Calculated properties

B2GP-PLYP-D3(BJ)//ωB97X-D3(BJ) gives the gas-phase dissociation TiMeF3 → TiMeF2 + F (remark: not checked against measurements) a bond dissociation energy at 0 K of 6.03 eV. CCSD(T)//ωB97X-D3(BJ) predicts that the gas-phase bond fission of RuH2Cl2 yielding RuH2Cl + Cl (remark: not checked against measurements; a species has a lower, rearranged form) has a bond dissociation energy at 0 K of 3.78 eV. B2GP-PLYP-D3(BJ)//ωB97X-D3(BJ) gives the gas-phase dissociation PHF2 → PHF + F (remark: not checked against measurements) a bond dissociation energy at 0 K of 5.12 eV. PBE0-D3(BJ)//ωB97X-D3(BJ) predicts that the gas-phase bond fission of NHF yielding NF + H (remark: not checked against measurements) has a bond dissociation energy at 0 K of 3.08 eV.